Within r²SCAN+U, FeLu$_{4}$SbO$_{10}$ (space group P2$_{1}$/c) is found to have an elastic shear modulus of 70 GPa and a modulus of elasticity of 181 GPa.
Within DFT-r2SCAN, Cs$_{2}$SiSb$_{2}$ (space group Ibam) is found to have an elastic shear modulus of 6 GPa and a modulus of elasticity of 15 GPa.
Within DFT-r2SCAN, Zn3GaN3 (space group P2/m) is found to have an elastic shear modulus of 74 GPa and a modulus of elasticity of 192 GPa.
Cs2Rb2HgS2 (space group R-3m) was studied in r²SCAN+rVV10, where its elastic shear modulus equals 9 GPa and its modulus of elasticity equals 24 GPa.